Calculated properties

According to DFT-HSE06, Co3RuSc4 (P4/mmm) has a calculated Eg of 0.00 eV.
According to PBEsol+DMFT, CuBaO6I (P312) has a calculated Eg of 2.57 eV.
At the DFT (LDA) level, MgSiO3 post-perovskite shows a calculated Eg of 5.03 eV. In the lab, MgSiO3 (enstatite, Pbca) shows a band gap of 8.8 eV (300 K, normal-incidence specular reflectance).
According to DFT-HSE06, PbMgP2 (I-42d) has a calculated Eg of 1.15 eV.
According to DFT-HSE06, Cs6BiSbS6 (R3m) has a calculated Eg of 2.95 eV.
At the DFT-HSE06 level, La4O3 (I4/mmm) (+0.5% biaxial strain in the (001) plane) shows a calculated Eg of 0.00 eV.
According to rSCAN, YAgRb2F6 (Fm-3m) has a calculated Eg of 3.36 eV.
According to HSE12s, Bi2Ag3 (C2/m) (on the lattice of Ag3In2) has a calculated Eg of 0.00 eV.